compound  symmetry  system  method  remark  result
orthorhombic SnZnRbKTe4  I222  -  r²SCAN  -  highest zone-centre vibration of the computed cell 200.4 cm⁻¹; energy of mixing from Rb2ZnSnTe4 and K2ZnSnTe4 in the I-42m structure 2.272 meV/atom
monoclinic W2SeSO8  Cm  -  PET-OMAD-S (machine-learned potential)  -  highest zone-centre vibration of the computed cell 947.7 cm⁻¹
orthorhombic ZnLaCsTe3  Cmcm  -  r²SCAN  -  highest zone-centre vibration of the computed cell 183.8 cm⁻¹
MgHf2  C2/m  -  PET-OMAD-S (machine-learned potential)  -  highest zone-centre vibration of the computed cell 222.1 cm⁻¹
trigonal ZrLi2F6  -  -  r2SCAN+D3(BJ)  -  highest zone-centre vibration of the computed cell 584.1 cm⁻¹
MoPbO4  P213  -  r²SCAN  -  highest zone-centre vibration of the computed cell 933.9 cm⁻¹
MnInCd  Pmmm  on the lattice of MnInAl  PET-OMat-S (machine-learned potential)  -  highest zone-centre vibration of the computed cell 300.0 cm⁻¹
monoclinic KBrF2  C2/m  -  PBEsol  -  highest zone-centre vibration of the computed cell 459.4 cm⁻¹
tetragonal NaCs2AsBr2Cl4  I4/mmm  -  PBEsol  -  highest zone-centre vibration of the computed cell 259.6 cm⁻¹
monoclinic Ga2BNAs2  Cm  -  PET-OMat-S (machine-learned potential)  -  highest zone-centre vibration of the computed cell 623.7 cm⁻¹
Mg2ZrSO3  Cm  -  r²SCAN  -  highest zone-centre vibration of the computed cell 675.4 cm⁻¹; energy of mixing from Mg2ZrO4 and Mg2ZrS4 in the C2/m structure 62.24 meV/atom
monoclinic LuO2  C2/m  -  r²SCAN  -  highest zone-centre vibration of the computed cell 914.2 cm⁻¹
monoclinic ZnAg2SiSe2S2  C2  -  PET-MAD-S 1.6 (machine-learned potential)  -  highest zone-centre vibration of the computed cell 462.3 cm⁻¹; energy of mixing from Ag2ZnSiSe4 and Ag2ZnSiS4 in the I-4 structure 3.576 meV/atom
Sc2PbGe  Pm  -  PET-OMAD-S (machine-learned potential)  -  highest zone-centre vibration of the computed cell 259.1 cm⁻¹; energy of mixing from ScPb and ScGe in the Cmcm structure 88.60 meV/atom
triclinic Ga2MgSe2STe  P1  -  r²SCAN  -  highest zone-centre vibration of the computed cell 333.3 cm⁻¹; energy of mixing from MgGa2Se3Te and MgGa2S3Te in the P1 structure 3.281 meV/atom
orthorhombic WSbO4  Pnc2  -  PET-OMAD-S (machine-learned potential)  doubtful: it relaxed to a cell whose proportions differ from the given one's by over 8%  highest zone-centre vibration of the computed cell 745.9 cm⁻¹
monoclinic Ba2O8IBr3  C2  -  SevenNet-l3i5 (machine-learned potential)  -  highest zone-centre vibration of the computed cell 706.8 cm⁻¹
monoclinic CoNb5  P2/m  -  SevenNet-l3i5 (machine-learned potential)  -  highest zone-centre vibration of the computed cell 211.8 cm⁻¹
monoclinic ZnPb2O2Cl2  C2/m  -  LDA  -  highest zone-centre vibration of the computed cell 576.8 cm⁻¹
α-WO3  P4/nmm  -3.6% biaxial strain in the (100) plane  PBEsol  doubtful: the cell's symmetry or starting geometry may have kept it from a lower structure  highest zone-centre vibration of the computed cell 1060 cm⁻¹; energy relative to the unstrained cell 45.97 meV/atom; mean in-plane stress, positive in tension -6.499 GPa
cubic HfO2  Pa-3  -  vdW-DF3-opt2  -  highest zone-centre vibration of the computed cell 684.9 cm⁻¹
Si2STe3  Cm  -  rVV10  -  highest zone-centre vibration of the computed cell 482.0 cm⁻¹
monoclinic VCl2  C2/m  +1.5% shear strain between [010] and [001]  PET-OMat-S+D3(BJ) (machine-learned potential)  doubtful: it relaxed to a cell whose proportions differ from the given one's by over 8%  highest zone-centre vibration of the computed cell 290.8 cm⁻¹; energy relative to the unstrained cell 0.091 meV/atom; shear stress 0.096 GPa
orthorhombic ZrB  Cmcm  -  MACE-MPA-0 (machine-learned potential)  -  highest zone-centre vibration of the computed cell 485.1 cm⁻¹